| compound | symmetry | theory | result |
|---|---|---|---|
| corundum-type Mg4Ta2O9 | No. 165 | r²SCAN | average Mg vibrational frequency ω_av 322 1/cm; average Ta vibrational frequency ω_av 184 1/cm; average O vibrational frequency ω_av 468 1/cm |
| IrSbS4 | C2/m | r2SCAN+rVV10 | average Ir vibrational frequency ω_av 157 1/cm; average Sb vibrational frequency ω_av 155 1/cm; average S vibrational frequency ω_av 285 1/cm |
| AgHg2BS4 | No. 31 | r²SCAN | average Ag vibrational frequency ω_av 66 1/cm; average Hg vibrational frequency ω_av 56 1/cm; average B vibrational frequency ω_av 549 1/cm; average S vibrational frequency ω_av 267 1/cm |
| ScAgPo2 | P-3m1 | r2SCAN+rVV10 | average Sc vibrational frequency ω_av 158 1/cm; average Ag vibrational frequency ω_av 63 1/cm; average Po vibrational frequency ω_av 74 1/cm |
| CuGaS2 | No. 31 | r²SCAN | average Cu vibrational frequency ω_av 117 1/cm; average Ga vibrational frequency ω_av 170 1/cm; average S vibrational frequency ω_av 275 1/cm |
| YCuSb2 | P4/nmm | r²SCAN | average Y vibrational frequency ω_av 123 1/cm; average Cu vibrational frequency ω_av 110 1/cm; average Sb vibrational frequency ω_av 116 1/cm |
| Sr4Ti5Si4O22 | No. 12 | r²SCAN | average Sr vibrational frequency ω_av 130 1/cm; average Ti vibrational frequency ω_av 318 1/cm; average Si vibrational frequency ω_av 584 1/cm; average O vibrational frequency ω_av 467 1/cm |
| NiCoF4 | No. 65 | r2SCAN+U | average Ni vibrational frequency ω_av 234 1/cm; average Co vibrational frequency ω_av 225 1/cm; average F vibrational frequency ω_av 306 1/cm |
| Cu2Cr3SnS8 | No. 166 | r²SCAN | average Cu vibrational frequency ω_av 135 1/cm; average Cr vibrational frequency ω_av 222 1/cm; average Sn vibrational frequency ω_av 137 1/cm; average S vibrational frequency ω_av 270 1/cm |
| monoclinic CsSnCl3 | No. 14 | r2SCAN+rVV10 | average Cs vibrational frequency ω_av 55 1/cm; average Sn vibrational frequency ω_av 97 1/cm; average Cl vibrational frequency ω_av 135 1/cm |
| Ac2Zr2O7 | No. 227 | r²SCAN | average Ac vibrational frequency ω_av 101 1/cm; average Zr vibrational frequency ω_av 214 1/cm; average O vibrational frequency ω_av 381 1/cm |
| La3Ga5O12 | No. 230 | r²SCAN | average La vibrational frequency ω_av 146 1/cm; average Ga vibrational frequency ω_av 236 1/cm; average O vibrational frequency ω_av 430 1/cm |
| LiPr2(CN2)2F3 | No. 15 | r²SCAN | average Li vibrational frequency ω_av 279 1/cm; average Pr vibrational frequency ω_av 143 1/cm; average C vibrational frequency ω_av 868 1/cm; average N vibrational frequency ω_av 572 1/cm; average F vibrational frequency ω_av 277 1/cm |
| arsenopyrite-type RhSb2 | - | r²SCAN | average Rh vibrational frequency ω_av 177 1/cm; average Sb vibrational frequency ω_av 143 1/cm |
| Ba4LuRe2O12 | No. 166 | r²SCAN | average Ba vibrational frequency ω_av 95 1/cm; average Lu vibrational frequency ω_av 144 1/cm; average Re vibrational frequency ω_av 197 1/cm; average O vibrational frequency ω_av 386 1/cm |
| tetragonal Mn3Ge | No. 139 | r²SCAN | average Mn vibrational frequency ω_av 206 1/cm; average Ge vibrational frequency ω_av 179 1/cm |
| BiSbTe | No. 62 | r2SCAN+rVV10 | phonon band center 87 1/cm; Debye characteristic temperature from the first moment of the phonon spectrum 167 K; width of the largest phonon bandgap 7 1/cm; energy of zero-point lattice vibrations 16.2 meV per atom; constant-volume specific heat (Cv, 298 K) 0.160 J/g·K |
| WO2 | No. 136 | r2SCAN+U | phonon band center 370 1/cm; Debye characteristic temperature from the first moment of the phonon spectrum 710 K; width of the largest phonon bandgap 0 1/cm; energy of zero-point lattice vibrations 68.8 meV per atom; constant-volume specific heat (Cv, 298 K) 0.261 J/g·K |
| Ba2Sr2As2O | No. 139 | r2SCAN+rVV10 | average Ba vibrational frequency ω_av 75 1/cm; average Sr vibrational frequency ω_av 125 1/cm; average As vibrational frequency ω_av 113 1/cm; average O vibrational frequency ω_av 302 1/cm |
| orthorhombic-I ZrO2 | No. 61 | r²SCAN | average Zr vibrational frequency ω_av 231 1/cm; average O vibrational frequency ω_av 445 1/cm |
| CeFeGe3 | No. 107 | r²SCAN | average Ce vibrational frequency ω_av 102 1/cm; average Fe vibrational frequency ω_av 243 1/cm; average Ge vibrational frequency ω_av 151 1/cm |
| SrZn2WN4 | No. 121 | r²SCAN | average Sr vibrational frequency ω_av 144 1/cm; average Zn vibrational frequency ω_av 161 1/cm; average W vibrational frequency ω_av 195 1/cm; average N vibrational frequency ω_av 509 1/cm |
| Ba6PtTi5O18 | No. 156 | r²SCAN | average Ba vibrational frequency ω_av 107 1/cm; average Pt vibrational frequency ω_av 194 1/cm; average Ti vibrational frequency ω_av 307 1/cm; average O vibrational frequency ω_av 397 1/cm |
| rock-salt InP | No. 225 | r²SCAN | average In vibrational frequency ω_av 98 1/cm; average P vibrational frequency ω_av 189 1/cm |
| CoAuS2 | R-3m | r²SCAN | average Co vibrational frequency ω_av 271 1/cm; average Au vibrational frequency ω_av 76 1/cm; average S vibrational frequency ω_av 336 1/cm |
| BaZnCr2O8 | R-3 | r²SCAN | average Ba vibrational frequency ω_av 81 1/cm; average Zn vibrational frequency ω_av 160 1/cm; average Cr vibrational frequency ω_av 452 1/cm; average O vibrational frequency ω_av 440 1/cm |
| Nb3B4 | Immm | r²SCAN | average Nb vibrational frequency ω_av 231 1/cm; average B vibrational frequency ω_av 583 1/cm |
| Ba3Sb2P | P-62m | r2SCAN+rVV10 | average Ba vibrational frequency ω_av 83 1/cm; average Sb vibrational frequency ω_av 94 1/cm; average P vibrational frequency ω_av 196 1/cm |
| C8H22Al2F2N2O8P2 | No. 2 | r2SCAN+rVV10 | average N vibrational frequency ω_av 796 1/cm; average H vibrational frequency ω_av 1694 1/cm; average Al vibrational frequency ω_av 488 1/cm; average C vibrational frequency ω_av 795 1/cm; average P vibrational frequency ω_av 649 1/cm; average O vibrational frequency ω_av 518 1/cm |
| CaC2O4 | Pmna | r²SCAN | average Ca vibrational frequency ω_av 230 1/cm; average C vibrational frequency ω_av 966 1/cm; average O vibrational frequency ω_av 501 1/cm |
| CuSbAs2 | I-42d | r2SCAN+rVV10 | phonon band center 151 1/cm; Debye characteristic temperature from the first moment of the phonon spectrum 289 K; width of the largest phonon bandgap 0 1/cm; energy of zero-point lattice vibrations 28.0 meV per atom; constant-volume specific heat (Cv, 298 K) 0.283 J/g·K |
| BaMnTeO6 | No. 149 | r2SCAN+U | average Ba vibrational frequency ω_av 94 1/cm; average Mn vibrational frequency ω_av 347 1/cm; average Te vibrational frequency ω_av 251 1/cm; average O vibrational frequency ω_av 461 1/cm |